First-principles data

Calculations on tetragonal thorium iron carbide ThFeC(101) (space group No. 131) with DFT-r2SCAN yield an adsorption energy of the undissociated NH3 molecule with the r²SCAN meta-GGA of -1.37 eV.
With DFT-r2SCAN, we obtain for tetragonal erbium cobalt silicide ErCo2Si2 (space group No. 139) (remark: 4f moments left out) a magnetic moment of 0.00 μB/atom.
Calculations on rhombohedral bismuth scandium indium oxide Bi16Sc15InO48 (space group No. 146) with r2SCANh yield a magnetic moment of 0.00 μB/atom.
Calculations on cubic intermetallic Pt6InSn(111) (space group No. 225) with DFT-r2SCAN yield a surface formation energy of 1.48 J m-2.
With DFT-r2SCAN, we obtain for Mg2Al2O5 (space group Ima2) a formation enthalpy of -3.05 eV per atom.
Calculations on rhombohedral zinc beryllium sulfide Zn3BeS4 (space group No. 160) with DFT-HSE06 yield a theoretical minimum direct energy gap of 3.88 eV.
With r2SCAN+U, we obtain for rhombohedral zinc nickel cobalt oxide Zn7Ni8CoO16 (space group No. 166) (remark: the magnetic order is undecided) a magnetic moment of 0.03 μB/atom.
Calculations on Y3Rh2Si3 (space group Cmcm) with DFT-r2SCAN yield a mean atomic volume of 19.1 Å³ per atom.